Computed values

Crystal, Space group, Case, Functional, Remark, Result
orthorhombic CaMgAuAl, Cmc2₁, -, PET-OMat-S (machine-learned potential), without LO-TO splitting, highest optical phonon frequency at Γ 270 cm^-1
orthorhombic InAl₃P₂Sb₂, Amm2, -, DFT (LDA), -, transverse wave speed c_T in a polycrystalline solid 2.848 km s⁻¹; Θ_D (elastic) 322.9 K
tetragonal Ti₄AgAl₅, P4/mmm, -, PET-OMat-S (machine-learned potential), -, lowest zone-centre optic mode frequency (negative when imaginary) 59.77 cm^-1
orthorhombic Pd₃Sn, Pmmn, at the lattice parameters of Cu₃Sn, optB88-vdW, -, "near-Fermi-level density of states (DOS, window half-width ≈ 0.2 eV) 0.328 states/eV per atom"
cubic ScLiZnAl, F4̄3m, -, DFT-PBEsol, -, resistivity ρ at 300 K 19.0 μΩ·cm
orthorhombic AgInSTe, I2₁2₁2₁, -, MACE-MPA-0+D3(BJ) (machine-learned potential), -, lowest zone-centre optic mode frequency (negative when imaginary) 19.19 cm^-1
orthorhombic La₂PdIrGa₄, Amm2, -, DFT-PBEsol, -, volume per atom 19.6 A^3/atom
trigonal Ba₂SrAs₂, P3̄m1, -, DFT (LDA), doubtful: the gap is so narrow that the bands may be inverted, electron effective mass m* 0.35 mₑ